First-principles data

Calculations on the point defect Ir(In) in bixbyite indium sesquioxide (In site, CN = 6 (O), d_avg = 2.18 Å, M = 1 μB (q = +1), 0 μB (q = 0)) with HSE06 (remark: the host also self-traps holes; such energies were too low in their lab check) yield a photon energy of vertical emission on hole capture at charge 0, if radiative of 1.43 eV.
With harmonic transition-state theory on r2SCAN+rVV10//rev-vdW-DF2, we obtain for the SiH₃CH₃* → CH₃* + SiH₃* step on Si-terminated C54 TiSi₂(111) at a CH₃CH(CH₃)O pre-coverage of 4.4 nm⁻² (simulation cell of 1.36 nm² in the surface plane) (remark: the same calculation in rev-vdW-DF2 missed its lab check on clean surfaces' barriers; the surface itself rearranges; the layer rearranges into a lower form than its reference; an adsorbed state may be short-lived; the layer has a lower arrangement that the search missed; counts from the reactant's rearranged layer; the top may be too high, as its layer is in a higher form than the reactant's; the search may have missed a lower arrangement of the layer) a log10 of the forward rate constant in s⁻¹ at 200 °C of -11.7, a log10 of the forward rate constant in s⁻¹ at 300 °C of -8.1 and a log10 of the forward rate constant in s⁻¹ at 400 °C of -5.5.
With r2SCAN ΔSCF, we obtain for Se on C's site in 4H-SiC [P63mc] (4H polytype, charge 0, on the C site with 4 Si at 1.88 to 1.90 Å, atom: Si with 3 C at 1.86 Å, 1 Se at 2.47 Å and 3 Si at 2.50 to 2.51 Å, 2.5 Å from the defect) (remark: such values missed their lab check; the frozen core may make Si's shifts 10 to 20% too large) a Si 2p core-level shift relative to the same site in the perfect crystal of -1.07 eV, a Si 2p XPS chemical shift vs. the mean of all silicon sites in the defect-free crystal of -1.09 eV, an initial-state component of the silicon 2p XPS chemical shift, referenced to the same crystallographic site in the defect-free host of -0.59 eV and a screening contribution to the Si 2p binding-energy shift with respect to the corresponding site in the pristine crystal of -0.48 eV.
With HSE06 on r2SCAN geometries, we obtain for amorphous Na₂Si₂O₅ with one added Ir atom (charge q = +2, average of all cells) (remark: not checked against measurements; a learned potential made the glass; a lower path may be missing) a migration barrier over 10 Å from the lowest-energy site of 3.29 eV.
Calculations on one impact of a neutral 25 eV Ar atom on 1L-WSe₂ (perpendicular impact, aimed 0.51 Å laterally from a surface Se at the very top and 1.48 Å from a W atom 1.7 Å beneath the top, 0 K slab, at the instant of greatest force on the projectile) with r²SCAN (remark: not checked against measurements; one trajectory, not a mean) yield a potential energy U, with U = 0 for the slab at rest and the projectile infinitely far away of 15.85 eV.
Calculations on an O atom (of a hydroxyl; neighbours In at 2.15 Å (which has 6 O), In at 2.19 Å (5 O), Zn at 2.42 Å (5 O); H at 0.985 Å; 0.98 Å from the defect) at interstitial H (charge +1; as a hydroxyl; nearest metals In at 2.4 Å, In at 2.6 Å, Ga at 2.6 Å, Ga at 2.6 Å and Zn at 2.7 Å) in amorphous 3:2:1 indium-gallium-zinc oxide with LAK with a full core hole on r2SCAN geometries (remark: such values missed their lab check; a learned potential made the glass) yield an E_onset(with defect) − E_onset(without defect) for the same atom's O K-edge absorption of 1.66 eV and a change in oxygen K-edge X-ray absorption centroid energy from that of the same atom without the defect of 0.59 eV.
Calculations on the transition state of the gas-phase protolysis Ni(CH2CHCH2)Cp + CH3CH(CH3)OH → Ni(CH3CH(CH3)O)Cp + CH3CHCH2 (triplet path) with ωB97X-D3(BJ) yield a r(Ni–C) for the bond being broken of 2.18 Å, a MBO of the breaking Ni–C bond of 0.74, a r(H–O) for the bond being broken of 1.22 Å, a MBO of the breaking H–O bond of 0.41, a d(Ni–O) of the forming bond of 1.92 Å and a MBO(Ni···O) for the bond being formed of 0.51.
With r2SCAN+rVV10 on rescaled rev-vdW-DF2 geometries, we obtain for Rh substituting for one Nb atom at a depth of 4.6 Å in Nb(110) (remark: the same calculation in rev-vdW-DF2 missed its lab check on pure metals) an energy to replace one niobium atom with rhodium using the elemental solids as reservoirs of -1.47 eV.